DFT results

Q: What does DFT-PBEsol give for Mn3Si4 [I4/mmm, #139] (NSP calculation)?
A: The D(E) averaged from about 0.4 eV below to about 0.4 eV above EF is 0.643 states/eV per atom and the E − EFM (FM-initialized reference) is -0.46 meV per Mn atom.

Task: estimate the DFT-r2SCAN result for ordered MoIn0.5Ga0.5O4 [Imm2, #44] (under +3% shear between [001] and [010]).
Answer: D(E) averaged from about 0.4 eV below to about 0.4 eV above EF 0.236 states/eV per atom, spin polarization around the Fermi energy 79.60 %, maximum local spin moment 1.231 Bohr magnetons, strain energy Es 3.415 meV/atom and σ_shear 3.218 GPa

Task: estimate the DFT (LDA) result for ordered Ga2.5Al0.5NSb2 [P3m1, #156] (cell parameters taken from Ga5AlN2As4).
Answer: D(E) averaged from about 0.4 eV below to about 0.4 eV above EF 0.175 states/eV per atom

Q: What does DFT-PBEsol give for Ti6CuCo5 [Cmmm, #65] (biaxially strained by -1% in the (100) plane)?
A: The D(E) averaged from about 0.4 eV below to about 0.4 eV above EF is 1.122 states/eV per atom, the spin polarization around the Fermi energy is 10.19 %, the maximum local spin moment is 0.721 Bohr magnetons, the strain energy Es is 2.107 meV/atom and the mean in-plane stress σ∥ (positive = tensile) is -2.446 GPa.

Q: What does DFT-HSE06 give for AlBaAsPO8 [P3m1, #156] (under +1.8% shear between [1-100] and [0001])?
A: The D(E) averaged from about 0.4 eV below to about 0.4 eV above EF is 0.436 states/eV per atom, the strain energy Es is -0.179 meV/atom and the σ_shear is 0.130 GPa.

Task: estimate the HSE06+D3(BJ) result for TaTe2 [Pa-3, #205].
Answer: D(E) averaged from about 0.4 eV below to about 0.4 eV above EF 0.768 states/eV per atom and energy difference ΔE with respect to the octahedral 1T phase 427.6 meV/atom

Q: What does DFT-PBEsol give for Mn2Fe9Co [P-6m2] (-3% uniaxial strain along [0001])?
A: The D(E) averaged from about 0.4 eV below to about 0.4 eV above EF is 1.243 states/eV per atom and the spin polarization around the Fermi energy is 1.66 %.

Q: What does TASK give for MoVGe3As [Cm, #8]?
A: The D(E) averaged from about 0.4 eV below to about 0.4 eV above EF is 0.297 states/eV per atom.

Task: estimate the GAM result for Ni2Rh4WTa [C2, #5].
Answer: D(E) averaged from about 0.4 eV below to about 0.4 eV above EF 0.673 states/eV per atom

Task: estimate the DFT-r2SCAN result for Ba4ZnAg2Al [C2].
Answer: D(E) averaged from about 0.4 eV below to about 0.4 eV above EF 0.825 states/eV per atom and ΔE relative to the Pmm2 ordered structure (50% unlike pairs) -8.168 meV/atom

Q: What does DFT-r2SCAN give for In2Au3Pd2Ni2 [P1, #1] (Cm site ordering)?
A: The D(E) averaged from about 0.4 eV below to about 0.4 eV above EF is 0.529 states/eV per atom.

Q: What does DFT-PBEsol give for Ni6VGe6 [P6/mmm, #191] (cell parameters taken from HfNi6Ge6)?
A: The D(E) averaged from about 0.4 eV below to about 0.4 eV above EF is 0.595 states/eV per atom, the spin polarization around the Fermi energy is -7.49 %, the polycrystalline shear modulus in the Voigt-Reuss-Hill approximation is 69.82 GPa, the VRH Young's modulus is 180.8 GPa, the c11 is 217.4 GPa and the c12 is 98.94 GPa.

Q: What does WC give for HoSe [I4/mmm, #139] (uniaxial strain ε = +2% along [100])?
A: The D(E) averaged from about 0.4 eV below to about 0.4 eV above EF is 0.511 states/eV per atom and the maximum local spin moment is 4.093 Bohr magnetons.

Q: What does DFT (LDA) give for ScAg2O4 [I41/a] (remark: doubtful: a missing or small moment may come from starting with too little spin, or none)?
A: The D(E) averaged from about 0.4 eV below to about 0.4 eV above EF is 0.509 states/eV per atom.

Q: What does EV93 give for ordered WSe1.2Te0.8 [P-3m1, #164]?
A: The D(E) averaged from about 0.4 eV below to about 0.4 eV above EF is 0.391 states/eV per atom.

Task: estimate the DFT-PBEsol result for LaCu3O4 [Pm-3n] (at 4 GPa).
Answer: D(E) averaged from about 0.4 eV below to about 0.4 eV above EF 0.394 states/eV per atom

Q: What does vdW-DF-cx give for Hf4Se7Te [P3m1] (-4.5% biaxial strain in the (0001) plane)?
A: The D(E) averaged from about 0.4 eV below to about 0.4 eV above EF is 0.203 states/eV per atom.

Q: What does DFT-r2SCAN give for ordered FeCoPd2As1.5P0.5 [Fmm2, #42] (under +2.4% shear between [010] and [001])?
A: The D(E) averaged from about 0.4 eV below to about 0.4 eV above EF is 0.741 states/eV per atom, the strain energy Es is 0.642 meV/atom and the σ_shear is 0.667 GPa.

Q: What does DFT-r2SCAN give for Ag3Pd3CaSr2Ba3 [C2, #5] (biaxially strained by -1% in the (100) plane)?
A: The D(E) averaged from about 0.4 eV below to about 0.4 eV above EF is 0.484 states/eV per atom, the strain energy Es is 1.218 meV/atom and the mean in-plane stress σ∥ (positive = tensile) is -0.649 GPa.

Task: estimate the DFT-PBEsol result for GaMn2Nb [Fm-3m, #225] (alternating spin-up and spin-down (111) planes).
Answer: D(E) averaged from about 0.4 eV below to about 0.4 eV above EF 1.379 states/eV per atom, maximum local spin moment 0.000 Bohr magnetons and E − EFM (FM-initialized reference) 109.0 meV per Mn atom

Q: What does DFT-PBEsol give for ordered SrMgZn0.5Hg1.5Si2 [Pm, #6]?
A: The D(E) averaged from about 0.4 eV below to about 0.4 eV above EF is 0.202 states/eV per atom and the ΔE relative to the Cm ordered structure (39% unlike pairs) is -0.228 meV/atom.

Task: estimate the DFT-r2SCAN result for PdCuFe2Te8 [C2/m, #12].
Answer: D(E) averaged from about 0.4 eV below to about 0.4 eV above EF 0.508 states/eV per atom, spin polarization around the Fermi energy -15.25 % and maximum local spin moment 1.471 Bohr magnetons

Task: estimate the DFT-r2SCAN result for PtCoO4 [I41md, #109] (in the ferromagnetic phase) (remark: doubtful).
Answer: D(E) averaged from about 0.4 eV below to about 0.4 eV above EF 0.407 states/eV per atom

Q: What does HISS give for Zr4CoN5 [I4/m, #87] (alternating spin-up and spin-down (110) planes)?
A: The D(E) averaged from about 0.4 eV below to about 0.4 eV above EF is 0.187 states/eV per atom and the maximum local spin moment is 2.042 Bohr magnetons.